DFT results

Task: estimate the r2SCAN result for an O atom (bonded to 3 Ga at 1.83 to 1.99 Å) in Ga-Zn-O in the amorphous phase (Ga:Zn at. ratio 5:1) (quenched sample no. 6, free of defects) (remark: such values missed their lab check; a learned potential made the glass).
Answer: nuclear quadrupole coupling constant C_Q of ¹⁷O 5.80 MHz and quadrupole asymmetry parameter η 0.50

Task: estimate the r2SCAN result for an O atom (bonded to 2 In, 1 Ga and 1 Zn at 1.86 to 2.39 Å) in amorphous 2:3:1 indium-gallium-zinc oxide (quenched sample no. 4, free of defects) (remark: such values missed their lab check; a learned potential made the glass).
Answer: nuclear quadrupole coupling constant C_Q of ¹⁷O 3.53 MHz and quadrupole asymmetry parameter η 0.73

Q: What does r2SCAN give for an O atom (bonded to 3 In; 3.58 Å from the defect) at an O vacancy holding one H (charge -1; as H on metal; the missing O was bonded to 2 In and 2 Zn; nearest metals Zn at 1.9 Å, In at 2.1 Å, Zn at 2.4 Å, In at 2.5 Å and Zn at 2.9 Å) in In-Zn-O in the amorphous phase (In:Zn at. ratio 1:2) (remark: such values missed their lab check; a learned potential made the glass; it may ionize in a larger cell; metals trap two of the electrons, and in HSE06 such forms are almost never as stable as charge +1; includes a lasting rearrangement of the glass)?
A: The nuclear quadrupole coupling constant C_Q of ¹⁷O is 5.15 MHz and the quadrupole asymmetry parameter η is 0.22.

Task: estimate the LAK on r2SCAN geometries result for an O atom (bonded to 1 In and 2 Ga; 3.01 Å from the defect) at an O vacancy holding two H (charge +2; as one H on metal and a hydroxyl; the missing O was bonded to 2 In and 1 Ga; nearest metals Ga at 1.9 Å, In at 2.7 Å, Ga at 3.0 Å, Ga at 3.2 Å and In at 3.4 Å) in In-Ga-O in the amorphous phase (In:Ga at. ratio 1:2) (remark: such values missed their lab check; a learned potential made the glass).
Answer: nuclear quadrupole coupling constant C_Q of ¹⁷O 4.78 MHz

Task: estimate the HSE06 on r2SCAN geometries result for an O atom (bonded to 1 In and 2 Ga; 3.50 Å from the defect) at interstitial H (charge -1; as H on metal; nearest metals Ga at 1.7 Å, Zn at 1.7 Å, Ga at 2.4 Å, In at 2.9 Å and In at 2.9 Å) in amorphous 3:2:1 indium-gallium-zinc oxide (remark: such values missed their lab check; a learned potential made the glass; usually not the lowest form at this charge).
Answer: nuclear quadrupole coupling constant C_Q of ¹⁷O 4.65 MHz

Q: What does HSE06 on r2SCAN geometries give for an O atom (bonded to 2 In and 2 Zn at 1.95 to 2.15 Å) in In-Zn-O in the amorphous phase (In:Zn at. ratio 2:1) (quenched sample no. 7, free of defects) (remark: such values missed their lab check; a learned potential made the glass)?
A: The nuclear quadrupole coupling constant C_Q of ¹⁷O is 1.87 MHz.

Task: estimate the LAK on r2SCAN geometries result for an O atom (bonded to 3 Ga; 2.94 Å from the defect) at interstitial H (charge -1; as a hydroxyl; nearest metals Zn at 2.4 Å, Ga at 2.5 Å, In at 2.6 Å, Zn at 2.7 Å and Zn at 2.7 Å) in amorphous 1:4:1 indium-gallium-zinc oxide (remark: such values missed their lab check; a learned potential made the glass; it may ionize in a larger cell; metals trap two of the electrons, and in HSE06 such forms are almost never as stable as charge +1).
Answer: nuclear quadrupole coupling constant C_Q of ¹⁷O 5.47 MHz

Q: What does r2SCAN give for an O atom (bonded to 3 In at 2.07 Å) in In-Ga-O in the amorphous phase (In:Ga at. ratio 2:1) (quenched sample no. 6, free of defects) (remark: such values missed their lab check; a learned potential made the glass)?
A: The nuclear quadrupole coupling constant C_Q of ¹⁷O is 5.84 MHz and the quadrupole asymmetry parameter η is 0.34.

Task: estimate the r2SCAN result for an O atom (bonded to 3 Ga at 1.83 to 2.00 Å) in amorphous In-Ga oxide (In:Ga = 1:5) (defect-free, quenched sample 5) (remark: such values missed their lab check; a learned potential made the glass).
Answer: nuclear quadrupole coupling constant C_Q of ¹⁷O 5.10 MHz and quadrupole asymmetry parameter η 0.44

Task: estimate the r2SCAN result for an O atom (bonded to 3 In; 2.98 Å from the defect) at an O vacancy holding one H (charge +1; as H on metal; the missing O was bonded to 2 In and 2 Zn; nearest metals Zn at 1.9 Å, In at 2.2 Å, In at 2.3 Å, Zn at 2.7 Å and In at 3.8 Å) in In-Zn-O in the amorphous phase (In:Zn at. ratio 5:1) (remark: such values missed their lab check; a learned potential made the glass).
Answer: nuclear quadrupole coupling constant C_Q of ¹⁷O 5.10 MHz and quadrupole asymmetry parameter η 0.22

Task: estimate the LAK on r2SCAN geometries result for an O atom (bonded to 3 Ga; 3.47 Å from the defect) at an O vacancy holding two H (charge 0; as two H on metals; the missing O was bonded to 2 Ga and 2 Zn; nearest metals Zn at 1.7 Å, Ga at 2.0 Å, Ga at 2.2 Å, Zn at 2.4 Å and Zn at 3.5 Å) in Ga-Zn-O in the amorphous phase (Ga:Zn at. ratio 2:1) (remark: such values missed their lab check; a learned potential made the glass).
Answer: nuclear quadrupole coupling constant C_Q of ¹⁷O 4.15 MHz

Q: What does HSE06 on r2SCAN geometries give for an O atom (bonded to 1 In, 1 Ga and 1 Zn; 3.01 Å from the defect) at an O vacancy holding one H (charge +1; as H on metal; the missing O was bonded to 1 Ga and 2 Zn; nearest metals Ga at 1.8 Å, Zn at 1.9 Å, Zn at 2.1 Å, Zn at 2.9 Å and Ga at 3.3 Å) in amorphous 2:1:3 indium-gallium-zinc oxide (remark: such values missed their lab check; a learned potential made the glass)?
A: The nuclear quadrupole coupling constant C_Q of ¹⁷O is 3.18 MHz.

Task: estimate the LAK on r2SCAN geometries result for an O atom (bonded to 3 Ga; 3.25 Å from the defect) at interstitial H (charge -1; as a hydroxyl; nearest metals Zn at 2.4 Å, Zn at 2.5 Å, Ga at 2.6 Å, Ga at 2.8 Å and Zn at 3.0 Å) in amorphous Ga-Zn oxide (Ga:Zn = 1:1) (remark: such values missed their lab check; a learned potential made the glass; metals trap two of the electrons; includes a lasting rearrangement of the glass).
Answer: nuclear quadrupole coupling constant C_Q of ¹⁷O 5.79 MHz